Relaxed structures from a DFT study of these cases:
- C on O's site with added F near the interface of amorphous HfO2 on amorphous InGaZnO4
- C on O's site near the interface of amorphous HfO2 on amorphous InGaZnO4

They can include metastable forms and reference structures, such as a clean host or a free molecule. Learned potentials proposed many of the starting structures, and made any amorphous part.

A periodic cell (CFGa20Hf40In20O159Zn20, charge +1), relaxed in r2SCAN:
261
Lattice="11 0 0 0 11 0 0 0 26.3517" pbc="T T T"
O 7.889 1.041 0.065
O 6.059 8.392 0.09
In 1.733 9.316 0.228
O 5.203 0.067 0.459
O 4.361 5.712 0.451
Ga 0.85 4.342 0.724
O 3.442 8.27 0.686
O 10.347 5.576 0.833
In 9.544 2.135 0.931
Zn 5.268 2.003 1.012
O 0.229 7.944 1.117
O 7.632 9.758 1.529
Zn 7.004 7.511 1.582
O 7.185 5.424 1.7
In 4.859 9.558 1.829
O 0.763 10.278 1.846
In 1.894 1.036 1.913
In 9.706 9.554 1.871
O 0.765 2.839 1.983
O 1.837 5.374 1.978
Zn 7.301 0.573 2.096
O 3.673 2.146 2.171
Ga 9.006 5.497 2.213
In 3.655 6.587 2.245
O 8.807 7.443 2.294
O 6.651 2.383 2.388
Ga 0.675 6.783 2.489
O 9.298 0.792 2.633
O 9.232 3.645 2.628
Zn 2.942 3.765 2.848
O 5.389 7.733 2.769
O 3.226 10.459 2.816
Zn 6.236 4.171 2.901
O 2.013 7.821 3.151
O 4.538 4.82 3.43
O 5.861 10.831 3.389
O 10.473 5.918 3.619
Ga 1.653 9.619 3.56
Zn 4.279 0.957 3.693
In 0.11 3.836 3.791
Zn 8.2 2.438 3.908
O 10.371 9.248 3.926
O 1.239 0.621 4.073
O 2.005 3.994 4.549
In 9.163 7.567 4.535
In 10.219 0.329 4.593
O 7.717 5.936 4.564
In 5.854 7.13 4.718
Ga 6.863 10.342 4.822
O 3.743 6.76 4.882
O 7.331 8.617 4.958
O 10.123 2.608 5.132
O 6.803 3.23 5.075
O 8.195 0.641 5.204
O 3.785 1.784 5.359
O 2.172 9.453 5.393
In 3.711 4.726 5.487
Ga 7.301 4.764 5.934
In 2.093 0.608 6.039
Ga 3.062 7.982 6.025
Zn 5.478 2.119 6.089
O 5.992 0.076 6.286
O 5.667 5.558 6.318
O 9.926 7.469 6.508
O 0.042 10.667 6.457
O 4.8 8.458 6.645
Zn 0.442 8.73 6.737
Ga 10.605 3.005 6.876
Ga 7.75 0.896 7.076
O 1.862 7.355 7.246
O 0.09 4.726 7.261
O 1.026 1.925 7.431
O 3.318 4.343 7.511
O 8.354 4.803 7.452
Ga 4.934 10.104 7.46
Ga 9.771 6.019 7.585
Zn 5.679 7.006 7.639
O 3.229 10.773 7.694
O 9.213 2.101 7.766
O 6.488 2.157 7.774
Zn 1.765 5.539 7.894
O 8.541 10.463 7.899
In 10.45 0.281 8.375
O 7.268 7.269 8.66
Zn 2.174 2.457 8.848
O 0.671 9.411 8.783
In 7.856 3.335 9.004
O 5.886 10.364 8.976
Ga 4.355 4.549 9.102
O 4.555 6.452 9.107
In 7.673 9.187 9.245
Ga 2.379 10.123 9.237
Zn 5.439 1.338 9.42
O 10.331 6.433 9.353
O 3.938 2.788 9.642
O 6.17 4.496 9.894
O 2.352 5.549 9.861
O 1.861 0.69 9.973
Ga 10.978 8.144 9.96
O 3.617 8.962 9.957
O 9.819 0.722 10.286
O 1.099 3.07 10.448
Ga 3.191 7.177 10.352
O 7.01 1.943 10.452
In 6.338 6.599 10.473
O 9.375 8.793 10.507
O 8.979 3.813 10.794
Ga 9.604 5.534 10.832
O 4.649 0.528 11.018
Zn 0.369 1.39 11.087
O 1.429 7.872 11.085
O 6.547 8.796 11.099
Ga 4.918 9.75 11.144
Ga 1.601 4.604 11.253
In 8.157 0.638 11.511
In 3.178 1.865 11.549
O 8.133 6.329 11.595
Zn 6.776 3.397 11.743
O 4.507 6.721 11.69
O 0.039 5.262 12.003
O 3.08 4.065 12.248
O 1.662 10.265 12.339
In 8.66 8.252 12.462
Ga 4.256 5.317 12.819
O 4.248 9.28 12.845
In 9.877 3.253 12.872
Ga 1.264 8.27 12.943
O 8.75 10.266 12.867
C 1.905 0.24 13.004
O 8.057 2.164 13.027
O 10.973 1.434 13.065
O 5.933 4.468 13.095
F 6.319 0.278 13.195
O 10.55 7.71 13.362
O 2.067 6.675 13.524
Zn 5.62 8.291 13.639
Zn 7.437 5.73 13.677
O 7.276 7.618 13.864
O 9.212 4.891 13.962
Zn 10.11 10.751 13.991
O 0.716 3.727 14.059
Hf 0.271 5.723 14.184
Zn 3.759 10.119 14.468
Hf 1.619 1.816 14.561
O 4.315 5.88 14.616
Hf 7.278 1.143 14.732
O 1.865 8.901 14.79
O 5.834 2.449 15.326
O 0.381 0.054 15.35
O 3.114 0.574 15.442
Hf 2.975 7.267 15.365
O 8.714 0.049 15.536
Hf 5.218 4.336 15.549
O 4.632 8.566 15.488
O 8.742 2.609 15.635
O 7.022 5.23 15.681
O 3.328 3.16 15.848
O 1.668 5.734 15.865
O 10.178 6.132 15.889
O 5.866 10.956 15.881
Hf 8.899 4.566 16.136
O 0.754 2.219 16.304
Hf 9.961 1.256 16.604
Hf 4.567 1.454 16.612
Hf 1.032 9.671 16.759
O 7.462 7.874 16.98
Hf 5.956 9.209 17.055
O 2.275 7.923 17.21
O 10.659 8.239 17.223
O 10.805 4.271 17.447
Hf 1.844 3.431 17.532
O 5.246 4.477 17.498
Hf 0.517 6.389 17.458
O 10.335 10.642 17.82
O 8.206 4.729 17.979
O 5.037 7.576 17.995
O 5.904 1.627 18.127
O 2.164 10.467 18.148
Hf 6.658 6.161 18.188
Hf 8.901 8.707 18.227
O 3.435 2.262 18.261
O 9.278 1.961 18.353
O 7.488 10.154 18.374
O 4.851 10.13 18.547
O 2.016 5.23 18.577
O 1.019 2.309 18.984
Hf 3.433 8.593 19.035
Hf 5.211 3.315 19.277
Hf 9.91 3.767 19.269
O 10.521 6.085 19.293
O 8.06 7.194 19.323
Hf 9.741 0.441 19.714
Hf 2.513 0.92 19.719
O 1.552 7.861 19.712
Hf 6.239 0.333 19.777
O 5.775 5.385 19.8
O 9.904 9.155 19.959
O 6.791 2.575 20.294
O 4.514 1.348 20.41
Hf 1.342 5.853 20.421
O 8.618 4.701 20.478
O 0.544 0.22 20.62
O 2.907 9.995 20.581
O 4.168 7.668 20.668
O 8.077 0.134 20.79
O 9.713 2.217 20.792
O 4.065 3.889 20.824
O 0.344 4.168 20.838
Hf 9.209 6.565 20.965
Hf 0.719 9.177 21.105
O 2.27 2.023 21.47
O 5.96 9.949 21.453
Hf 4.633 5.781 21.626
Hf 7.571 3.609 21.835
O 0.089 7.063 21.751
Hf 0.387 2.332 21.916
O 7.958 7.813 21.912
O 2.509 5.987 22.018
O 6.475 5.243 22.307
Hf 4.137 9.252 22.266
Hf 4.116 2.38 22.37
Hf 7.881 9.777 22.372
O 2.049 8.724 22.607
O 10.078 9.6 22.55
O 4.012 0.242 22.849
O 8.882 5.516 22.842
O 6.16 2.476 22.937
O 5.06 7.414 23.09
O 4.124 4.328 23.239
O 8.75 2.861 23.315
O 0.576 0.852 23.46
Hf 1.501 6.999 23.496
O 0.427 3.443 23.575
Hf 7.215 6.737 23.592
O 8.495 0.115 23.984
O 7.223 8.791 24.091
O 3.272 2.14 24.331
Hf 9.678 4.413 24.412
Hf 10.373 10.444 24.387
O 3.932 9.273 24.514
O 6.111 0.323 24.568
Hf 7.311 1.998 24.606
O 0.047 6.045 24.577
O 2.91 6.367 24.731
Hf 4.12 0.248 24.881
O 5.861 5.854 24.901
O 0.595 8.637 24.884
Hf 1.197 2.055 25.026
Hf 3.98 4.349 25.209
O 8.473 6.372 25.233
Hf 4.552 7.428 25.345
O 8.202 3.628 25.638
O 5.553 3.081 25.767
Hf 7.248 10.027 25.79
O 10.795 0.779 25.936
O 10.72 3.303 25.945
Hf 10.134 7.29 25.876
O 9.283 9.254 25.894
O 2.232 3.701 26.017
O 2.378 0.388 26.113
Zn 6.79 4.818 26.27

A periodic cell (CFGa20Hf40In20O159Zn20, charge +1), relaxed in r2SCAN:
261
Lattice="11 0 0 0 11 0 0 0 26.3517" pbc="T T T"
O 7.909 1.053 0.067
O 6.081 8.397 0.087
In 1.751 9.319 0.235
O 5.232 0.063 0.457
O 4.38 5.718 0.454
Ga 0.86 4.353 0.717
O 3.461 8.273 0.693
O 10.357 5.579 0.821
In 9.57 2.127 0.944
Zn 5.298 2 1.004
O 0.244 7.947 1.124
O 7.66 9.762 1.528
Zn 7.034 7.516 1.574
O 7.212 5.429 1.695
In 4.886 9.559 1.831
In 1.913 1.044 1.908
In 9.728 9.551 1.895
O 0.779 10.282 1.853
O 0.783 2.846 1.975
O 1.859 5.392 1.96
Zn 7.329 0.567 2.116
O 3.694 2.154 2.149
Ga 9.031 5.498 2.212
In 3.686 6.592 2.26
O 8.828 7.444 2.306
O 6.664 2.366 2.401
Ga 0.705 6.793 2.499
O 9.251 3.644 2.622
O 9.317 0.796 2.663
Zn 2.961 3.776 2.811
O 5.427 7.735 2.762
O 3.254 10.482 2.791
Zn 6.279 4.163 2.886
O 2.035 7.836 3.165
O 4.576 4.797 3.409
O 5.89 10.818 3.408
O 10.5 5.914 3.615
Ga 1.694 9.643 3.558
Zn 4.321 0.979 3.671
In 0.13 3.826 3.792
Zn 8.245 2.428 3.924
O 10.389 9.242 3.953
O 1.256 0.634 4.071
O 2.033 4.009 4.514
In 9.19 7.547 4.546
In 10.253 0.312 4.637
O 7.751 5.902 4.564
In 5.901 7.106 4.706
O 3.799 6.749 4.825
Ga 6.883 10.318 4.845
O 7.356 8.594 4.968
O 10.115 2.609 5.128
O 6.846 3.2 5.095
O 8.228 0.6 5.24
O 3.846 1.8 5.345
O 2.267 9.503 5.363
In 3.755 4.702 5.452
Ga 7.326 4.743 5.947
Ga 3.08 7.977 5.945
In 2.144 0.631 6.03
Zn 5.541 2.074 6.092
O 6.025 0.029 6.328
O 5.696 5.552 6.315
O 9.896 7.444 6.533
O 0.106 10.669 6.507
O 4.793 8.433 6.662
Zn 0.43 8.693 6.756
Ga 10.627 2.991 6.87
Ga 7.812 0.847 7.109
O 1.854 7.297 7.092
O 1.154 2.053 7.298
O 0.074 4.72 7.289
O 3.373 4.369 7.472
O 8.347 4.76 7.484
Ga 4.937 10.071 7.485
Ga 9.748 5.993 7.61
Zn 5.644 6.98 7.654
O 3.253 10.794 7.721
O 6.526 2.094 7.804
O 9.275 2.055 7.796
Zn 1.786 5.517 7.82
O 8.594 10.415 7.94
In 10.514 0.218 8.466
O 7.238 7.257 8.677
O 0.66 9.221 8.752
Zn 2.161 2.366 8.861
In 7.867 3.262 9.034
Ga 4.407 4.506 9.046
O 5.881 10.317 9.025
O 4.536 6.399 9.15
Ga 2.339 10.081 9.202
In 7.694 9.159 9.275
Zn 5.355 1.323 9.396
O 10.245 6.41 9.394
O 3.906 2.805 9.633
O 1.408 0.572 9.67
O 2.223 5.593 9.817
O 6.188 4.469 9.881
O 3.565 8.894 9.893
Ga 10.951 8.078 10.01
O 9.684 0.762 10.325
Ga 3.142 7.142 10.363
O 6.865 1.913 10.513
In 6.316 6.578 10.476
O 1.253 2.945 10.595
O 9.381 8.81 10.59
O 4.228 0.437 10.738
O 8.96 3.769 10.813
Ga 9.545 5.506 10.865
Ga 4.874 9.755 11.024
Zn 0.286 1.343 11.116
O 1.403 7.851 11.141
O 6.526 8.803 11.11
Ga 1.57 4.621 11.223
In 8.058 0.62 11.538
O 8.086 6.311 11.623
In 3.185 2.003 11.658
O 4.499 6.774 11.727
Zn 6.713 3.397 11.761
O 0.003 5.206 12.004
O 3.082 4.16 12.208
O 1.688 10.242 12.312
In 8.6 8.255 12.505
O 4.276 9.379 12.783
In 9.858 3.233 12.891
Ga 4.233 5.369 12.862
C 1.887 0.185 13.004
O 8.028 2.169 13.037
Ga 1.212 8.236 12.984
O 8.52 10.287 12.999
O 10.91 1.389 13.075
O 5.894 4.473 13.116
F 6.065 0.535 13.19
O 10.49 7.665 13.354
O 2.06 6.646 13.522
Zn 5.519 8.173 13.47
Zn 7.428 5.712 13.7
O 7.189 7.591 13.864
O 9.206 4.877 13.975
Zn 10.008 10.75 14.011
O 0.709 3.691 14.067
Hf 0.276 5.694 14.2
Zn 4.261 10.351 14.415
Hf 1.581 1.759 14.549
O 4.308 5.911 14.647
Hf 7.27 1.183 14.73
O 1.716 8.835 14.811
O 0.34 0.05 15.33
O 3.14 0.592 15.35
O 5.842 2.467 15.38
Hf 2.957 7.326 15.368
O 4.612 8.584 15.448
O 8.672 0.069 15.582
O 8.738 2.615 15.629
Hf 5.203 4.354 15.574
O 7.021 5.231 15.699
O 5.809 10.941 15.804
O 3.352 3.189 15.894
O 1.668 5.734 15.875
O 10.177 6.131 15.892
Hf 8.897 4.571 16.15
O 0.774 2.188 16.321
Hf 9.953 1.269 16.62
Hf 4.524 1.476 16.623
Hf 1.014 9.67 16.744
O 7.461 7.863 16.98
Hf 5.941 9.178 17.028
O 2.269 7.935 17.22
O 10.647 8.241 17.234
O 10.802 4.263 17.44
Hf 1.837 3.443 17.533
O 5.257 4.491 17.523
Hf 0.518 6.396 17.459
O 10.325 10.649 17.82
O 8.209 4.733 17.991
O 5.031 7.57 17.973
O 5.891 1.618 18.111
O 2.161 10.493 18.12
Hf 6.663 6.157 18.195
Hf 8.89 8.713 18.233
O 3.422 2.267 18.273
O 9.272 1.97 18.363
O 7.465 10.149 18.352
O 4.847 10.122 18.52
O 2.014 5.236 18.582
O 1.007 2.33 18.998
Hf 3.43 8.598 19.032
Hf 5.216 3.313 19.284
Hf 9.928 3.77 19.281
O 10.526 6.077 19.295
O 8.064 7.198 19.329
Hf 9.748 0.447 19.719
Hf 2.507 0.922 19.72
O 1.549 7.867 19.712
Hf 6.236 0.321 19.761
O 5.784 5.389 19.814
O 9.903 9.166 19.96
O 6.797 2.575 20.286
O 4.516 1.345 20.402
Hf 1.349 5.86 20.426
O 8.628 4.701 20.484
O 0.552 0.223 20.622
O 2.911 9.998 20.569
O 4.171 7.669 20.658
O 8.076 0.133 20.776
O 9.72 2.219 20.801
O 4.073 3.889 20.828
O 0.351 4.178 20.854
Hf 9.216 6.565 20.97
Hf 0.719 9.179 21.107
O 5.964 9.947 21.441
O 2.277 2.024 21.473
Hf 4.644 5.784 21.631
Hf 7.577 3.606 21.833
O 0.096 7.071 21.752
Hf 0.395 2.338 21.923
O 7.968 7.819 21.912
O 2.519 5.992 22.021
O 6.487 5.244 22.313
Hf 4.145 9.251 22.263
Hf 4.125 2.378 22.372
Hf 7.888 9.783 22.371
O 2.058 8.729 22.602
O 10.086 9.605 22.551
O 4.024 0.241 22.848
O 8.895 5.527 22.846
O 6.17 2.475 22.934
O 5.069 7.419 23.083
O 4.135 4.33 23.242
O 8.763 2.866 23.311
O 0.586 0.857 23.463
Hf 1.516 7.006 23.501
O 0.442 3.448 23.581
Hf 7.226 6.745 23.593
O 8.508 0.121 23.983
O 7.228 8.803 24.086
O 3.285 2.138 24.331
Hf 9.691 4.418 24.413
Hf 10.384 10.446 24.391
O 3.943 9.274 24.514
O 6.126 0.332 24.567
Hf 7.325 2.008 24.608
O 0.06 6.052 24.576
O 2.924 6.373 24.733
Hf 4.136 0.248 24.881
O 5.87 5.863 24.898
O 0.614 8.642 24.887
Hf 1.211 2.057 25.029
Hf 3.995 4.355 25.211
O 8.483 6.39 25.234
Hf 4.565 7.434 25.352
O 8.209 3.644 25.625
O 5.569 3.086 25.764
Hf 7.265 10.037 25.79
O 10.814 0.777 25.943
O 10.728 3.301 25.946
Hf 10.15 7.297 25.878
O 9.298 9.257 25.889
O 2.243 3.708 26.012
O 2.395 0.389 26.113
Zn 6.804 4.833 26.266

A periodic cell (CFGa20Hf40In20O159Zn20, charge +3), relaxed in r2SCAN:
261
Lattice="11 0 0 0 11 0 0 0 26.3517" pbc="T T T"
O 7.873 1.051 0.066
O 6.028 8.416 0.097
In 1.701 9.353 0.225
O 4.341 5.723 0.435
O 5.179 0.092 0.472
Ga 0.834 4.344 0.728
O 3.408 8.298 0.669
O 10.344 5.594 0.84
In 9.536 2.135 0.911
Zn 5.214 2.02 1.01
O 0.197 7.962 1.129
O 7.608 9.764 1.539
Zn 6.958 7.51 1.575
O 7.159 5.437 1.662
In 4.833 9.573 1.829
In 1.885 1.039 1.932
In 9.679 9.553 1.865
O 0.737 10.292 1.864
O 0.737 2.831 1.986
O 1.806 5.366 2.01
Zn 7.249 0.582 2.081
O 3.657 2.153 2.241
Ga 8.977 5.493 2.187
In 3.595 6.621 2.17
O 8.756 7.434 2.311
O 6.604 2.41 2.382
Ga 0.629 6.787 2.499
O 9.251 0.826 2.631
O 9.204 3.651 2.625
Zn 6.155 4.208 2.808
O 5.322 7.729 2.773
Zn 2.937 3.801 2.863
O 3.204 10.438 2.861
O 1.984 7.81 3.171
O 5.829 10.846 3.41
O 4.521 4.897 3.474
O 10.433 5.912 3.63
Ga 1.626 9.604 3.584
Zn 4.223 0.939 3.751
Zn 8.12 2.441 3.837
In 0.083 3.839 3.778
O 10.309 9.243 3.936
O 1.236 0.559 4.113
In 10.178 0.347 4.547
In 9.069 7.558 4.507
O 1.986 3.928 4.576
O 7.63 5.897 4.574
In 5.755 7.029 4.685
Ga 6.791 10.289 4.846
O 3.652 6.734 5.044
O 7.216 8.551 5.001
O 10.168 2.578 5.141
O 6.799 3.142 5.123
O 8.146 0.584 5.187
O 3.724 1.689 5.478
In 3.632 4.7 5.544
O 2.055 9.361 5.496
Ga 7.248 4.709 5.935
In 2.026 0.528 6.108
Zn 5.457 2.072 6.093
Ga 3.001 7.944 6.197
O 5.936 0.036 6.335
O 5.595 5.448 6.376
O 9.946 7.43 6.447
O 10.966 10.716 6.438
Zn 0.358 8.761 6.647
O 4.717 8.468 6.761
Ga 10.643 2.965 6.87
Ga 7.751 0.903 7.016
O 0.154 4.673 7.295
O 8.37 4.774 7.41
Ga 9.8 5.959 7.491
Ga 4.861 10.116 7.533
O 1.018 1.861 7.593
O 3.208 4.311 7.611
Zn 5.632 6.975 7.622
O 1.875 7.416 7.556
O 9.223 2.087 7.732
O 6.52 2.139 7.771
O 8.485 10.48 7.912
O 3.12 10.734 7.909
Zn 1.72 5.579 8.147
In 10.383 0.28 8.357
Zn 2.356 2.725 8.576
O 7.232 7.222 8.628
O 0.586 9.457 8.73
In 7.905 3.307 8.976
O 5.844 10.305 9.049
Ga 4.445 4.496 9.122
O 4.537 6.355 9.098
In 7.662 9.136 9.19
Ga 2.349 9.659 9.231
O 10.373 6.375 9.253
Zn 5.613 1.255 9.4
O 4.099 2.659 9.452
Ga 10.958 8.079 9.84
O 6.234 4.451 9.917
O 3.763 8.783 9.965
O 2.448 5.274 10.123
O 9.913 0.783 10.276
Ga 3.229 6.999 10.411
O 9.378 8.739 10.388
O 7.126 1.892 10.458
In 6.404 6.567 10.471
O 1.591 2.7 10.669
O 9.059 3.78 10.752
Ga 9.664 5.514 10.758
O 1.489 7.874 10.862
O 1.896 10.76 10.87
O 4.808 0.517 11.118
O 6.652 8.773 11.099
Ga 5.009 9.692 11.101
Zn 0.357 1.363 11.223
In 3.465 1.94 11.366
In 8.248 0.597 11.561
Ga 1.708 4.351 11.645
O 8.223 6.315 11.569
Zn 6.945 3.39 11.734
O 4.607 6.623 11.685
O 0.082 5.25 11.897
C 1.946 10.435 12.13
O 3.436 3.796 12.348
In 8.771 8.277 12.396
O 9.228 10.246 12.685
Ga 4.474 5.237 12.828
Ga 1.398 8.453 12.784
O 4.338 9.262 12.808
O 2.359 0.385 12.882
In 9.92 3.282 12.868
O 8.116 2.164 13.035
O 6.159 4.493 13.094
F 6.681 0.065 13.242
O 0.071 1.559 13.156
O 10.705 7.725 13.228
O 2.162 6.825 13.408
O 1.121 3.879 13.621
Zn 7.588 5.802 13.66
Zn 5.758 8.394 13.686
O 7.42 7.69 13.835
O 9.367 4.901 13.964
Zn 10.278 10.845 14.047
Hf 0.337 5.877 14.079
Zn 3.725 10.109 14.42
Hf 1.772 1.97 14.588
O 4.35 5.852 14.588
Hf 7.349 1.209 14.796
O 1.929 8.983 14.802
O 5.817 2.494 15.28
Hf 3.032 7.314 15.3
O 0.568 0.206 15.399
O 3.216 0.652 15.355
O 8.857 0.134 15.486
O 4.71 8.598 15.455
Hf 5.365 4.41 15.551
O 7.123 5.302 15.632
O 8.745 2.672 15.662
O 3.252 3.155 15.801
O 1.688 5.808 15.76
O 10.242 6.21 15.823
O 5.955 0.023 15.895
O 0.66 2.564 16.041
Hf 8.992 4.635 16.158
Hf 10.06 1.354 16.61
Hf 4.599 1.501 16.609
Hf 1.093 9.704 16.742
O 7.5 7.919 16.97
Hf 6.006 9.261 17.056
O 2.322 7.931 17.17
O 10.699 8.29 17.201
Hf 0.567 6.454 17.42
Hf 1.86 3.484 17.496
O 10.806 4.354 17.456
O 5.29 4.515 17.477
O 10.386 10.703 17.782
O 8.224 4.792 17.965
O 5.078 7.622 17.987
O 5.935 1.674 18.115
O 2.254 10.489 18.102
O 3.471 2.347 18.246
Hf 6.684 6.232 18.228
Hf 8.944 8.75 18.211
O 9.273 2.011 18.325
O 7.541 10.205 18.353
O 2.045 5.263 18.525
O 4.899 10.168 18.545
O 1.011 2.201 18.755
Hf 3.468 8.621 19.02
Hf 5.23 3.355 19.273
Hf 9.879 3.82 19.263
O 10.537 6.153 19.268
O 8.076 7.26 19.329
Hf 9.76 0.481 19.681
Hf 2.539 0.939 19.686
O 1.578 7.896 19.677
Hf 6.266 0.375 19.774
O 5.785 5.426 19.8
O 9.938 9.204 19.934
O 6.809 2.614 20.29
O 4.53 1.384 20.39
Hf 1.35 5.887 20.386
O 8.616 4.753 20.477
O 0.566 0.258 20.593
O 2.919 10.029 20.557
O 0.388 4.161 20.74
O 4.184 7.704 20.659
O 8.103 0.164 20.777
O 9.741 2.253 20.759
O 4.081 3.924 20.814
Hf 9.223 6.615 20.964
Hf 0.74 9.216 21.084
O 2.265 2.076 21.401
O 5.971 9.995 21.447
Hf 4.627 5.815 21.628
O 0.105 7.088 21.729
Hf 7.561 3.655 21.841
Hf 0.391 2.349 21.912
O 7.965 7.848 21.911
O 2.504 6.014 21.994
O 6.468 5.281 22.312
Hf 4.142 9.289 22.257
Hf 4.111 2.41 22.354
Hf 7.883 9.814 22.362
O 10.088 9.629 22.533
O 2.056 8.752 22.591
O 4.003 0.28 22.837
O 8.884 5.546 22.833
O 6.155 2.506 22.934
O 5.051 7.452 23.087
O 4.114 4.354 23.227
O 8.754 2.883 23.291
O 0.582 0.876 23.448
Hf 1.498 7.026 23.477
O 0.429 3.474 23.559
Hf 7.218 6.769 23.59
O 8.492 0.146 23.973
O 7.221 8.819 24.089
O 3.253 2.169 24.315
Hf 9.678 4.433 24.396
Hf 10.37 10.463 24.372
O 3.928 9.309 24.501
O 6.101 0.34 24.573
Hf 7.316 2.003 24.588
O 0.046 6.069 24.566
O 2.902 6.389 24.716
Hf 4.111 0.28 24.873
O 5.854 5.891 24.892
O 0.588 8.661 24.877
Hf 1.193 2.076 25.022
Hf 3.96 4.367 25.196
O 8.473 6.388 25.23
Hf 4.539 7.458 25.314
O 8.197 3.634 25.617
O 5.526 3.102 25.774
Hf 7.237 10.039 25.79
O 10.792 0.792 25.926
O 10.711 3.321 25.936
Hf 10.132 7.308 25.863
O 9.274 9.273 25.893
O 2.225 3.712 26.031
O 2.374 0.422 26.128
Zn 6.779 4.82 26.229
